Crystal & Space group & Case & Theory & Remark & Workfunction [eV] & measured \\
\hline
ReB2-type RuB2 & P63/mmc & (10-10) surface, 10.0 Å film & DFT (LDA) & - & 5.25 & - \\
TiIrO4 & Pmn21 & (010) surface, 9.1 Å film & hybrid DFT (HSE06) & - & 6.64 & - \\
ZrGa2Al3 & - & (001) film, about 12 Å thick (on the ordered crystal's own axes), with In for the outermost Al & DFT (LDA) & - & 4.03 & - \\
TaWS$_3$Te & #8 & sheet, 2-layer stack & HSE06+D3(BJ) & doubtful & 5.92 & - \\
Sr$_3$Mg$_2$Al$_4$(010) surface & #12 & film 7.2 angstroms in thickness & optB88-vdW & - & 2.95 & - \\
Ru3PtNi2 & Pmma & (100) surface, 3.7 Å film & DFT-PBEsol & - & 5.17 & - \\
ScZr2In3 & Cmmm & (100) surface, 6.6 Å film & DFT-PBEsol & - & 3.86 & - \\
Ni5GaSe2 & I4/mmm & sheet, 2 layers & vdW-DF-cx & - & 4.66 & - \\
ScAu$_2$Al(110) surface & #225 & film 4.6 angstroms in thickness & vdW-DF-cx & - & 3.80 & - \\
SrAu$_2$Cu(10$\bar{1}$0) surface & #166 & film 3.8 angstroms in thickness & DFT (r2SCAN) & - & 4.50 & - \\
ZrTiPd$_2$ & - & (110) film, thickness t ≈ 13 Å (ordered-cell indices) & hybrid DFT (HSE06) & - & 3.83 & - \\
Ir$_2$Rh$_7$(11$\bar{2}$0) surface & #162 & film 7.0 angstroms in thickness & DFT (r2SCAN) & - & 4.89 & - \\
YNi$_2$Ge(10$\bar{1}$0) surface & #194 & film 10.5 angstroms in thickness & SOGGA & - & 3.45 & - \\
Mg$_5$Sb(100) surface & #65 & film 11.1 angstroms in thickness & DFT (LDA) & - & 3.36 & - \\
V6Ga2C & - & (101) film, about 9 Å thick (on the ordered crystal's own axes), with Ta for the outermost V & hybrid DFT (HSE06) & - & 3.97 & - \\
MgAu$_2$AgAl$_2$(10$\bar{1}$0) surface & #164 & film 7.8 angstroms in thickness & BLYP & - & 3.98 & - \\
ScTiPd2 & P4/mmm & (110) surface, 6.7 Å film & DFT-PBEsol & - & 3.81 & - \\
Co8Pt3 & C2/m & (100) surface, 3.9 Å film & DFT (r2SCAN) & - & 4.66 & - \\
Y$_8$Ti & - & (100) film, ~10 Å slab cut parallel to {110} of the cubic parent structure, with Sc occupying the outermost Y sites & DFT (LDA) & - & 3.40 & - \\
Ba$_5$Mg$_4$In$_4$(101) surface & #12 & film 9.4 angstroms in thickness & DFT (r2SCAN) & doubtful: the cells may differ in a second way, such as a distortion that only some of them made, so their differences needn't come from the stated change & 2.25 & - \\
Mg2ScPd & F-43m & (110) surface, 4.7 Å film & hybrid DFT (HSE06) & - & 3.70 & - \\
SrAu$_3$Sn$_3$(010) surface & #59 & film 11.2 angstroms in thickness & DFT (r2SCAN) & - & 4.00 & - \\
Sn$_5$Se$_5$S(100) surface & #12 & film 18.3 angstroms in thickness & DFT (LDA) & - & 5.25 & - \\
NbO-type WN(110) surface & - & film 6.7 angstroms in thickness & DFT-PBEsol & - & 3.64 & WN (phase not stated): work function = 5 eV (capacitor top electrode material) \\
MgSc$_4$Ag(101) surface & #123 & film 12.6 angstroms in thickness & DFT (r2SCAN) & - & 3.16 & - \\
Sc$_3$Ir$_2$Zn(110) surface & #123 & film 9.0 angstroms in thickness & DFT (r2SCAN) & - & 3.94 & - \\
Au$_4$Al$_3$(110) surface & #139 & film 9.8 angstroms in thickness & DFT-PBEsol & - & 4.72 & - \\
MgW4Ir5 & P4/mmm & (110) surface, 7.9 Å film & vdW-DF2 & - & 4.37 & - \\
Sc$_2$ZrN$_2$(11$\bar{2}$0) surface & #166 & film 6.4 angstroms in thickness & HSEsol & - & 2.98 & - \\
MnCo5Ga4 & P4/mmm & (110) surface, 8.0 Å film & hybrid DFT (HSE06) & doubtful & 4.42 & - \\
Mg2PtPd3 & Cmmm & (100) surface, 4.0 Å film & v2-sregTM & - & 4.59 & - \\
YAu$_8$Al$_2$(110) surface & #12 & film 8.1 angstroms in thickness & DFT-PBEsol & - & 4.93 & - \\